Calculated properties

- a-InZnO (In:Zn = 1:5), O atom (bonded to 1 In and 3 Zn at 1.93 to 2.14 Å), pristine structure from quench run 2: r2SCAN (remark: such values missed their lab check; a learned potential made the glass) ¹⁷O quadrupole coupling constant (C_Q) 1.63 MHz, quadrupolar asymmetry parameter ηQ 0.76
- amorphous InGaZnO₄ with a low mass density of 4.75 g cm⁻³, O atom (bonded to 3 Ga; 3.39 Å from the defect) at an O vacancy (charge 0; the missing O was bonded to 1 In, 1 Ga and 1 Zn; nearest metals In at 1.5 Å, Zn at 1.7 Å, Ga at 2.7 Å, Zn at 2.9 Å and Zn at 3.5 Å): r2SCAN (remark: such values missed their lab check; a learned potential made the glass; includes a lasting rearrangement of the glass) ¹⁷O quadrupole coupling constant (C_Q) 3.16 MHz, quadrupolar asymmetry parameter ηQ 0.10
- amorphous In-Ga-Zn-O (In:Ga:Zn = 2:1:1), O atom (bonded to 2 In and 2 Ga; 3.65 Å from the defect) at an O vacancy holding one H (charge -1; as H on metal; the missing O was bonded to 2 In and 1 Ga; nearest metals In at 1.9 Å, Ga at 2.1 Å, In at 2.3 Å, Zn at 2.7 Å and Zn at 3.2 Å): r2SCAN (remark: such values missed their lab check; a learned potential made the glass; it may ionize in a larger cell; metals trap two of the electrons, and in HSE06 such forms are almost never as stable as charge +1) ¹⁷O quadrupole coupling constant (C_Q) -2.78 MHz, quadrupolar asymmetry parameter ηQ 0.83
- amorphous In-Ga-Zn-O (In:Ga:Zn = 3:1:1), O atom (bonded to 2 In, 1 Ga and 1 Zn; 2.62 Å from the defect) at interstitial H (charge -1; as H on metal; nearest metals Zn at 1.7 Å, In at 1.9 Å, Zn at 2.3 Å, In at 2.7 Å and In at 3.3 Å): LAK on r2SCAN geometries (remark: such values missed their lab check; a learned potential made the glass; usually not the lowest form at this charge; includes a lasting rearrangement of the glass) ¹⁷O quadrupole coupling constant (C_Q) -3.15 MHz
- a-GaZnO (Ga:Zn = 2:1), O atom (bonded to 2 Ga and 2 Zn; 2.60 Å from the defect) at an O vacancy holding one H (charge +1; as H on metal; the missing O was bonded to 3 Ga; nearest metals Ga at 1.9 Å, Ga at 2.4 Å, Ga at 2.6 Å, Ga at 3.0 Å and Zn at 3.3 Å): HSE06 on r2SCAN geometries (remark: such values missed their lab check; a learned potential made the glass; includes a lasting rearrangement of the glass) ¹⁷O quadrupole coupling constant (C_Q) 3.34 MHz
- amorphous In-Ga-Zn-O (In:Ga:Zn = 1:1:2), O atom (bonded to 1 In and 3 Zn at 1.95 to 2.12 Å), pristine structure from quench run 3: HSE06 on r2SCAN geometries (remark: such values missed their lab check; a learned potential made the glass) ¹⁷O quadrupole coupling constant (C_Q) 1.25 MHz
- a-InZnO (In:Zn = 1:3), O atom (bonded to 2 In and 2 Zn; 2.82 Å from the defect) at an O vacancy holding one H (charge -1; as H on metal; the missing O was bonded to 3 In and 1 Zn; nearest metals In at 1.7 Å, Zn at 2.0 Å, Zn at 2.2 Å, Zn at 2.7 Å and Zn at 3.0 Å): HSE06 on r2SCAN geometries (remark: such values missed their lab check; a learned potential made the glass; it may ionize in a larger cell; metals trap two of the electrons, and in HSE06 such forms are almost never as stable as charge +1) ¹⁷O quadrupole coupling constant (C_Q) 1.98 MHz
- amorphous In-Ga-Zn-O (In:Ga:Zn = 1:2:1), O atom (bonded to 1 In and 2 Ga; 3.51 Å from the defect) at an O vacancy holding one H (charge +1; as H on metal; the missing O was bonded to 1 In, 1 Ga and 1 Zn; nearest metals Ga at 1.7 Å, Zn at 1.9 Å, In at 2.9 Å, Zn at 3.5 Å and Ga at 3.5 Å): LAK on r2SCAN geometries (remark: such values missed their lab check; a learned potential made the glass; includes a lasting rearrangement of the glass) ¹⁷O quadrupole coupling constant (C_Q) 5.34 MHz
- a-InGaO (In:Ga = 3:1), O atom (bonded to 4 In at 2.12 to 2.35 Å), pristine structure from quench run 1: r2SCAN (remark: such values missed their lab check; a learned potential made the glass; the sign means little, as η is near 1) ¹⁷O quadrupole coupling constant (C_Q) -1.87 MHz, quadrupolar asymmetry parameter ηQ 1
- amorphous In2O3, O atom (bonded to 4 In; 3.53 Å from the defect) at an O vacancy (charge 0; the missing O was bonded to 4 In; nearest metals In at 1.6 Å, In at 2.1 Å, In at 2.1 Å and In at 2.7 Å): HSE06 on r2SCAN geometries (remark: such values missed their lab check; a learned potential made the glass; it may ionize in a larger cell) ¹⁷O quadrupole coupling constant (C_Q) -2.24 MHz
- amorphous In-Ga-Zn-O (In:Ga:Zn = 3:1:2), O atom (bonded to 2 In and 2 Zn; 3.10 Å from the defect) at an O vacancy holding one H (charge +1; as H on metal; the missing O was bonded to 2 In and 2 Zn; nearest metals Zn at 1.9 Å, In at 2.1 Å, In at 2.9 Å, Zn at 3.1 Å and Ga at 3.1 Å): LAK on r2SCAN geometries (remark: such values missed their lab check; a learned potential made the glass; the sign means little, as η is near 1) ¹⁷O quadrupole coupling constant (C_Q) -0.71 MHz
- amorphous In-Ga-Zn oxide (In:Ga:Zn = 1:1:4), O atom (bonded to 1 In and 2 Ga; 3.72 Å from the defect) at interstitial H (charge +1; as a hydroxyl; nearest metals Zn at 2.5 Å, In at 2.6 Å, Ga at 2.7 Å, In at 2.8 Å and Zn at 2.9 Å): HSE06 on r2SCAN geometries (remark: such values missed their lab check; a learned potential made the glass) ¹⁷O quadrupole coupling constant (C_Q) 4.59 MHz